First-principles data

SnZr₂Y [No. 63]
functional: r2SCAN+rVV10
average volume per atom: 25.4 Å³/atom

ZnSiSb₂ [No. 122]
functional: HSEsol
average volume per atom: 26.8 Å³/atom

Bi₂S [No. 164]
functional: r2SCAN+rVV10
average volume per atom: 29.9 Å³/atom

W₇NbRh₁₆O₄₈ [No. 69]
functional: r2SCAN
average volume per atom: 10.8 Å³/atom